Relaxed structures from a DFT study of interstitial Ni at the P core of the 90° Shockley partial in GaP (F-43m)

They can include metastable forms and reference structures, such as a clean host or a free molecule. Learned potentials proposed many of the starting structures, and made any amorphous part.

The defect in the dipole's cell (Ga288NiP288, charge -2), relaxed in r2SCAN:
577
Lattice="18.8726 -18.9398 0.0166 21.1277 18.9398 -0.0294 0 0 15.4207" pbc="T T T"
P 19.663 -16.175 0.041
Ga 21.862 -15.379 0.032
P 15.098 -12.99 0.023
P 21.758 -13.017 0.018
Ga 17.326 -12.208 0.022
P 10.56 -9.849 0.029
P 17.284 -9.843 0.015
Ga 19.513 -9.065 0.007
Ga 12.804 -9.046 0.007
P 19.54 -6.702 0.002
Ga 8.262 -5.878 0.026
Ga 15.096 -5.895 0.003
P 34.788 -3.574 0.039
P 8.175 -3.518 0.025
Ga 3.66 -2.762 0.038
P 17.826 -0.401 -0.005
P 36.715 -0.403 0.021
Ga 16.012 3.618 -0.007
P 29.463 5.808 0.039
P 22.691 5.921 -0.007
P 16.079 5.96 -0.005
Ga 18.282 6.739 -0.006
Ga 24.937 6.692 0
Ga 31.68 6.698 -0.011
P 18.292 9.093 0.002
P 24.96 9.062 0.003
Ga 13.878 9.831 0.008
Ga 20.505 9.874 0
Ga 27.198 9.852 0.012
P 13.841 12.174 0.038
P 20.461 12.231 0.008
P 27.166 12.224 0.004
Ga 16.024 13.007 0.011
Ga 22.678 13.016 0.005
P 22.571 15.375 0.01
Ga 18.1 16.17 0.012
Ga 30.599 -2.947 0.11
P 3.339 -0.404 0.105
Ga 1.107 0.401 0.074
Ga 7.6 0.389 0.06
Ga 29.53 3.383 0.095
Ga 13.391 0.592 0.23
P 31.092 -0.672 0.504
Ga 11.169 0.586 1.296
P 33.031 -0.46 1.609
P 11.769 -3.427 1.794
P 27.585 -0.514 1.798
Ga 23.406 0.399 1.836
P 10.563 2.831 1.826
P 25.049 -12.986 1.917
Ga 20.652 -12.227 1.944
P 20.611 -9.867 1.934
P 27.22 -9.867 1.906
P 13.921 -9.845 1.945
Ga 16.164 -9.057 1.945
Ga 22.824 -9.077 1.928
Ga 29.441 -9.141 1.915
P 29.423 -6.812 1.912
P 16.193 -6.686 1.943
P 22.841 -6.722 1.92
P 9.449 -6.631 1.948
Ga 25.057 -5.956 1.909
Ga 18.439 -5.908 1.932
Ga 11.707 -5.813 1.881
P 25.129 -3.601 1.895
P 18.561 -3.544 1.931
Ga 27.341 -2.862 1.891
Ga 14.12 -2.693 1.904
Ga 20.809 -2.746 1.91
P 21.136 -0.393 1.894
Ga 16.831 0.404 1.946
Ga 37.763 0.416 1.937
P 4.086 2.759 1.942
P 17.049 2.768 1.92
P 23.714 2.752 1.895
Ga 26.011 3.493 1.899
Ga 6.253 3.608 1.9
Ga 19.264 3.567 1.92
Ga 33.066 3.597 1.86
Ga 12.725 3.674 1.894
P 19.363 5.93 1.923
P 26.071 5.877 1.915
P 32.818 5.917 1.933
P 12.772 6 1.916
Ga 8.376 6.737 1.871
Ga 14.985 6.729 1.923
Ga 21.588 6.718 1.923
P 28.342 9.05 1.937
P 14.985 9.07 1.933
P 21.614 9.081 1.929
Ga 17.181 9.874 1.931
Ga 23.844 9.867 1.93
P 17.131 12.23 1.939
P 23.811 12.233 1.935
Ga 19.335 13.017 1.934
Ga 26.041 13.036 1.937
P 19.219 15.375 1.937
Ga 21.417 16.169 1.931
P 21.119 18.533 1.939
P 16.339 -16.164 1.954
Ga 18.555 -15.37 1.966
P 18.436 -13.01 1.952
Ga 13.957 -12.224 1.957
Ga 9.439 -9.028 1.96
Ga 31.617 -6.04 2.006
P 4.828 -3.537 1.97
Ga 33.663 -2.777 1.961
Ga 7.059 -2.688 1.995
P 14.637 -0.379 1.975
Ga 4.471 0.404 2.013
Ga 28.332 6.651 1.952
P 31.544 -3.708 2.092
P 6.754 -0.332 2.117
P 30.61 2.467 2.084
Ga 29.761 0.243 2.209
Ni 32.73 1.436 2.639
P 11.32 -0.349 3.524
Ga 26.588 0.346 3.727
Ga 26.114 -9.122 3.839
P 26.103 -6.786 3.838
P 12.811 -6.629 3.842
Ga 28.325 -6.101 3.839
Ga 21.761 -5.921 3.846
P 28.301 -3.789 3.81
P 21.87 -3.56 3.836
Ga 24.096 -2.777 3.822
Ga 10.755 -2.641 3.775
P 24.369 -0.42 3.804
P 36.662 -0.398 3.838
P 27.101 2.682 3.845
P 13.752 2.769 3.81
P 20.357 2.765 3.84
P 7.295 2.884 3.846
Ga 15.959 3.555 3.843
Ga 22.606 3.552 3.829
Ga 9.49 3.654 3.773
P 22.705 5.92 3.841
P 9.476 5.992 3.792
Ga 11.68 6.746 3.841
Ga 18.259 6.714 3.85
Ga 24.953 6.699 3.841
P 11.668 9.077 3.842
P 19.658 -16.177 3.894
Ga 21.863 -15.383 3.886
P 15.079 -13.026 3.887
P 21.75 -13.026 3.872
Ga 17.31 -12.229 3.88
Ga 23.953 -12.236 3.858
P 10.56 -9.862 3.883
P 17.278 -9.863 3.869
P 23.905 -9.885 3.853
Ga 19.507 -9.078 3.862
Ga 12.794 -9.023 3.868
P 19.537 -6.714 3.855
Ga 15.077 -5.869 3.87
Ga 8.336 -5.775 3.883
P 15.174 -3.499 3.874
P 34.782 -3.547 3.889
P 8.359 -3.362 3.887
Ga 3.629 -2.769 3.885
Ga 17.465 -2.734 3.858
P 3.303 -0.409 3.886
P 17.824 -0.386 3.906
Ga 1.069 0.398 3.882
Ga 13.53 0.391 3.885
Ga 20.079 0.407 3.853
P 34.059 2.798 3.932
Ga 29.461 3.403 3.93
Ga 36.335 3.539 3.857
P 29.442 5.816 3.892
P 16.05 5.917 3.85
Ga 31.674 6.68 3.891
P 18.278 9.075 3.856
P 24.983 9.077 3.85
Ga 13.886 9.819 3.867
Ga 20.492 9.865 3.856
Ga 27.225 9.886 3.86
P 13.856 12.151 3.895
P 20.447 12.226 3.862
P 27.222 12.278 3.857
Ga 16.02 13.024 3.862
Ga 22.663 13.011 3.858
P 22.546 15.37 3.86
Ga 18.096 16.173 3.862
Ga 30.422 -2.934 4.026
Ga 34.444 0.433 3.987
Ga 7.742 0.578 4.113
P 29.851 -0.631 4.454
Ga 9.959 0.578 5.172
P 27.815 -0.642 5.466
Ga 27.319 -2.941 5.726
P 10.535 2.823 5.683
Ga 12.735 3.582 5.746
Ga 8.377 6.726 5.734
P 16.32 -16.175 5.831
Ga 18.539 -15.384 5.822
P 18.426 -13.02 5.81
P 25.045 -12.989 5.798
Ga 13.95 -12.213 5.814
Ga 20.643 -12.236 5.8
P 20.602 -9.874 5.792
P 27.218 -9.874 5.767
P 13.927 -9.838 5.791
Ga 16.167 -9.058 5.795
Ga 22.815 -9.085 5.778
Ga 29.434 -9.125 5.786
Ga 9.44 -9.034 5.813
P 29.416 -6.797 5.788
P 16.202 -6.693 5.784
P 22.83 -6.73 5.774
P 9.448 -6.637 5.809
Ga 25.047 -5.973 5.766
Ga 31.62 -6.034 5.833
Ga 18.444 -5.913 5.782
Ga 11.704 -5.817 5.788
P 4.802 -3.563 5.801
P 18.569 -3.552 5.774
P 25.104 -3.621 5.753
P 11.757 -3.425 5.784
Ga 20.815 -2.753 5.768
Ga 33.685 -2.783 5.839
Ga 7.018 -2.702 5.795
Ga 14.078 -2.673 5.824
P 21.139 -0.401 5.774
P 33.392 -0.429 5.837
Ga 4.302 0.392 5.839
Ga 16.681 0.41 5.827
Ga 23.372 0.406 5.752
Ga 37.733 0.4 5.809
P 4.075 2.761 5.799
P 17.03 2.764 5.775
P 23.694 2.759 5.763
Ga 25.974 3.525 5.751
Ga 6.253 3.605 5.795
Ga 19.259 3.554 5.766
P 12.761 5.936 5.756
P 19.361 5.921 5.773
P 26.058 5.898 5.775
P 32.84 5.937 5.817
Ga 14.968 6.71 5.779
Ga 21.588 6.707 5.769
Ga 28.318 6.666 5.806
P 14.977 9.058 5.795
P 21.612 9.072 5.778
P 28.337 9.059 5.791
Ga 17.174 9.872 5.781
Ga 23.841 9.854 5.778
P 17.124 12.231 5.79
P 23.802 12.219 5.78
Ga 19.328 13.023 5.789
Ga 26.029 13.018 5.778
P 19.212 15.383 5.794
Ga 21.413 16.176 5.788
P 21.127 18.541 5.787
P 31.567 -3.711 5.884
P 6.49 -0.387 5.865
P 14.387 -0.321 5.941
P 30.681 2.717 5.888
Ga 32.903 3.574 5.864
Ga 31.158 0.399 6.08
P 9.8 -0.375 7.378
Ga 26.864 0.352 7.534
Ga 10.399 -2.667 7.624
P 24.533 -0.416 7.608
Ga 9.505 3.626 7.625
P 19.656 -16.181 7.748
Ga 21.855 -15.385 7.739
P 15.075 -13.015 7.743
P 21.752 -13.024 7.727
Ga 17.305 -12.225 7.738
Ga 23.945 -12.204 7.713
P 10.557 -9.851 7.749
P 17.275 -9.856 7.727
P 23.907 -9.86 7.708
Ga 19.505 -9.072 7.72
Ga 26.121 -9.102 7.693
Ga 12.8 -9.049 7.724
P 26.117 -6.762 7.696
P 12.838 -6.67 7.696
P 19.536 -6.708 7.714
Ga 28.327 -6.021 7.709
Ga 8.261 -5.878 7.736
Ga 15.095 -5.897 7.715
Ga 21.764 -5.917 7.705
P 28.344 -3.695 7.682
P 21.882 -3.553 7.697
P 8.174 -3.518 7.734
P 15.221 -3.536 7.706
Ga 3.654 -2.763 7.742
Ga 17.489 -2.751 7.705
Ga 24.115 -2.76 7.682
P 17.829 -0.402 7.705
P 36.677 -0.403 7.739
Ga 20.06 0.408 7.686
P 27.123 2.71 7.656
P 34.074 2.716 7.749
P 7.346 2.771 7.7
P 20.343 2.765 7.697
P 13.824 2.89 7.699
Ga 16.014 3.617 7.703
Ga 22.592 3.557 7.691
Ga 36.291 3.553 7.733
P 22.692 5.92 7.702
P 29.44 5.851 7.741
P 9.471 5.966 7.657
P 16.08 5.96 7.706
Ga 11.681 6.716 7.681
Ga 18.283 6.74 7.701
Ga 24.938 6.69 7.706
Ga 31.679 6.693 7.746
P 11.671 9.051 7.687
P 18.291 9.095 7.707
P 24.961 9.061 7.711
Ga 13.875 9.836 7.723
Ga 27.199 9.85 7.721
Ga 20.505 9.875 7.706
P 20.458 12.234 7.711
P 27.166 12.223 7.712
Ga 16.018 13.012 7.724
Ga 22.675 13.017 7.71
P 22.565 15.376 7.71
Ga 18.085 16.178 7.726
P 34.783 -3.582 7.761
Ga 30.52 -2.893 7.808
P 3.32 -0.406 7.8
Ga 34.391 0.326 7.842
Ga 1.078 0.394 7.761
Ga 7.599 0.387 7.769
Ga 29.434 3.45 7.78
P 13.836 12.177 7.755
Ga 13.39 0.593 7.94
P 30.872 -0.667 8.063
Ga 11.169 0.586 9.006
P 11.769 -3.426 9.504
Ga 23.41 0.396 9.548
P 10.563 2.831 9.537
P 25.05 -12.987 9.626
P 20.61 -9.868 9.645
P 27.222 -9.866 9.616
Ga 22.823 -9.076 9.638
Ga 29.444 -9.135 9.627
P 29.43 -6.809 9.622
P 22.842 -6.72 9.632
Ga 18.436 -5.912 9.643
Ga 25.059 -5.948 9.622
Ga 11.706 -5.813 9.591
P 25.14 -3.59 9.613
P 18.561 -3.546 9.643
Ga 27.356 -2.834 9.601
Ga 14.119 -2.693 9.614
Ga 20.809 -2.747 9.622
P 27.637 -0.478 9.552
P 21.137 -0.394 9.606
P 4.088 2.758 9.646
P 17.051 2.768 9.63
P 23.707 2.751 9.609
Ga 25.997 3.499 9.612
Ga 6.254 3.606 9.607
Ga 19.266 3.568 9.629
Ga 12.725 3.674 9.605
P 19.364 5.931 9.631
P 26.065 5.882 9.629
P 12.772 5.999 9.627
Ga 8.377 6.738 9.581
Ga 14.985 6.729 9.633
Ga 21.589 6.718 9.632
P 14.985 9.069 9.643
P 21.614 9.082 9.637
Ga 17.183 9.871 9.638
Ga 23.844 9.867 9.639
P 17.136 12.221 9.643
P 23.809 12.234 9.642
Ga 19.335 13.017 9.64
Ga 26.04 13.034 9.645
P 19.224 15.37 9.64
Ga 21.418 16.167 9.637
P 21.132 18.529 9.642
P 16.333 -16.174 9.672
Ga 18.543 -15.377 9.671
P 18.435 -13.015 9.661
Ga 13.913 -12.257 9.671
Ga 20.65 -12.229 9.653
P 13.91 -9.866 9.656
Ga 16.153 -9.068 9.656
Ga 9.438 -9.022 9.674
P 16.19 -6.694 9.654
P 9.447 -6.627 9.66
Ga 31.614 -5.986 9.712
P 4.825 -3.538 9.676
Ga 7.055 -2.688 9.702
Ga 33.711 -2.705 9.692
P 14.637 -0.379 9.684
P 33.291 -0.416 9.743
Ga 4.461 0.401 9.711
Ga 16.831 0.404 9.654
Ga 37.774 0.397 9.652
P 30.512 2.612 9.734
Ga 32.862 3.395 9.678
P 32.801 5.824 9.655
Ga 28.322 6.66 9.671
P 28.339 9.057 9.653
P 31.568 -3.657 9.764
P 6.746 -0.332 9.822
Ga 29.864 0.293 9.881
P 11.32 -0.349 11.233
Ga 26.579 0.36 11.434
Ga 26.118 -9.116 11.547
P 26.11 -6.78 11.547
Ga 28.331 -6.091 11.543
P 28.323 -3.778 11.513
P 21.873 -3.558 11.549
Ga 24.099 -2.774 11.535
Ga 10.753 -2.641 11.484
P 24.367 -0.417 11.523
Ga 34.552 0.363 11.481
P 13.752 2.769 11.52
Ga 22.607 3.554 11.544
Ga 9.489 3.655 11.483
P 9.476 5.992 11.502
P 19.669 -16.178 11.592
Ga 21.869 -15.383 11.59
P 15.091 -13.01 11.591
P 21.755 -13.024 11.579
Ga 17.316 -12.221 11.586
Ga 23.957 -12.233 11.567
P 10.558 -9.862 11.593
P 17.283 -9.857 11.578
P 23.91 -9.881 11.562
Ga 19.51 -9.073 11.571
Ga 12.792 -9.023 11.572
P 19.54 -6.711 11.566
P 12.81 -6.629 11.551
Ga 15.076 -5.869 11.578
Ga 21.763 -5.917 11.557
Ga 8.333 -5.772 11.594
P 34.826 -3.585 11.584
P 15.172 -3.499 11.583
P 8.356 -3.359 11.597
Ga 3.63 -2.77 11.594
Ga 17.463 -2.734 11.568
P 3.311 -0.41 11.595
P 17.82 -0.386 11.615
P 36.793 -0.404 11.614
Ga 1.08 0.396 11.588
Ga 13.53 0.391 11.594
Ga 20.073 0.409 11.56
P 27.088 2.692 11.565
P 34.111 2.728 11.58
P 20.357 2.767 11.553
P 7.293 2.884 11.556
Ga 15.959 3.554 11.552
Ga 36.32 3.563 11.564
P 29.44 5.833 11.617
P 16.051 5.916 11.56
P 22.704 5.923 11.554
Ga 11.68 6.747 11.552
Ga 18.26 6.714 11.56
Ga 24.951 6.701 11.556
Ga 31.685 6.677 11.571
P 11.67 9.078 11.552
P 18.279 9.074 11.566
P 24.981 9.079 11.563
Ga 13.885 9.828 11.572
Ga 20.493 9.864 11.566
Ga 27.224 9.885 11.577
P 13.862 12.16 11.59
P 20.448 12.224 11.57
P 27.22 12.279 11.569
Ga 16.039 13.009 11.575
Ga 22.664 13.01 11.568
P 22.548 15.369 11.569
Ga 18.127 16.176 11.578
Ga 30.453 -2.925 11.702
Ga 29.432 3.428 11.653
Ga 7.737 0.577 11.82
P 29.898 -0.622 12.188
Ga 9.956 0.577 12.88
P 27.835 -0.619 13.165
Ga 27.342 -2.918 13.418
P 33.498 -0.426 13.412
P 10.533 2.822 13.393
Ga 8.38 6.73 13.444
P 16.362 -16.168 13.513
Ga 18.567 -15.374 13.521
P 18.44 -13.011 13.516
P 25.047 -12.986 13.508
Ga 13.959 -12.205 13.51
Ga 20.655 -12.227 13.508
P 20.611 -9.866 13.501
P 27.223 -9.867 13.476
P 13.93 -9.832 13.498
Ga 16.17 -9.054 13.502
Ga 22.824 -9.077 13.488
Ga 29.439 -9.118 13.495
Ga 9.439 -9.031 13.517
P 29.428 -6.787 13.492
P 16.202 -6.689 13.494
P 22.84 -6.722 13.484
P 9.446 -6.634 13.518
Ga 25.059 -5.964 13.474
Ga 31.636 -6.033 13.53
Ga 18.445 -5.91 13.492
Ga 11.703 -5.816 13.497
P 4.802 -3.561 13.513
P 18.567 -3.55 13.484
P 25.126 -3.611 13.463
P 11.756 -3.424 13.494
Ga 20.811 -2.752 13.477
Ga 33.732 -2.789 13.501
Ga 7.018 -2.701 13.507
Ga 14.077 -2.672 13.533
P 21.128 -0.398 13.483
Ga 16.679 0.411 13.537
Ga 23.354 0.414 13.456
Ga 37.825 0.409 13.529
P 4.075 2.763 13.51
P 17.029 2.764 13.485
P 23.699 2.763 13.48
Ga 25.984 3.531 13.477
Ga 6.253 3.607 13.505
Ga 12.734 3.581 13.456
Ga 19.258 3.555 13.477
Ga 32.966 3.556 13.483
P 12.761 5.935 13.466
P 19.36 5.922 13.485
P 26.059 5.901 13.493
P 32.855 5.924 13.498
Ga 14.968 6.711 13.488
Ga 21.587 6.709 13.482
Ga 28.323 6.658 13.532
P 14.977 9.059 13.5
P 21.611 9.073 13.49
P 28.339 9.055 13.511
Ga 17.178 9.865 13.496
Ga 23.84 9.855 13.491
P 17.135 12.22 13.506
P 23.802 12.22 13.493
Ga 19.338 13.016 13.503
Ga 26.029 13.019 13.49
P 19.231 15.373 13.511
Ga 21.429 16.173 13.507
P 21.192 18.541 13.525
P 31.603 -3.703 13.571
P 6.49 -0.386 13.578
Ga 4.303 0.393 13.552
P 30.735 2.682 13.583
P 14.385 -0.321 13.651
Ga 31.306 0.367 13.761
P 9.801 -0.374 15.088
Ga 26.828 0.364 15.219
Ga 10.4 -2.667 15.334
P 24.513 -0.412 15.306
Ga 9.504 3.627 15.336
Ga 23.952 -12.195 15.424
P 23.918 -9.848 15.418
Ga 26.134 -9.086 15.402
P 12.838 -6.668 15.405
P 26.14 -6.739 15.404
Ga 28.357 -5.993 15.412
Ga 21.768 -5.914 15.413
P 21.882 -3.55 15.404
P 28.388 -3.644 15.388
P 15.22 -3.535 15.416
Ga 24.115 -2.76 15.383
Ga 17.487 -2.75 15.415
Ga 20.055 0.411 15.397
Ga 34.477 0.374 15.354
P 27.165 2.706 15.375
P 7.344 2.773 15.412
P 20.342 2.767 15.409
P 34.173 2.763 15.371
P 13.822 2.89 15.409
Ga 22.591 3.559 15.403
Ga 36.378 3.589 15.398
P 9.471 5.967 15.367
Ga 11.681 6.716 15.39
P 11.672 9.052 15.396
